Q: What does PBEsol give for fluoroperovskite TlCaF<sub>3</sub>?
A: The median of the optical transition energies is 7.691 eV.

Task: estimate the r2SCAN+rVV10 result for triclinic WSI<sub>4</sub> (space group P-1, No. 2).
Answer: median of the optical transition energies 2.177 eV

Q: What does r2SCAN give for BaHfPb2O6 (space group F-43m)?
A: The median of the optical transition energies is 6.975 eV.

Q: What does r2SCAN give for orthorhombic BaAlCuS<sub>3</sub> (space group Cmcm, No. 63)?
A: The median of the optical transition energies is 6.123 eV.

Task: estimate the MS-B86bl result for cubic perovskite KCdF<sub>3</sub>.
Answer: median of the optical transition energies 13.03 eV

Q: What does revTPSS give for NaCuBi2O2S2 (space group P-4m2)?
A: The median of the optical transition energies is 4.305 eV.

Q: What does N12 give for stannite copper zinc germanium sulfide (uniaxial [001] strain of +3%)?
A: The median of the optical transition energies is 5.113 eV, the strain energy per atom is 3.068 meV/atom and the longitudinal stress in uniaxial tension (+) or compression (−) is 1.994 GPa.

Task: estimate the r2SCAN+D3(BJ) result for tetragonal CBr<sub>4</sub> (space group I-42m, No. 121).
Answer: median of the optical transition energies 9.039 eV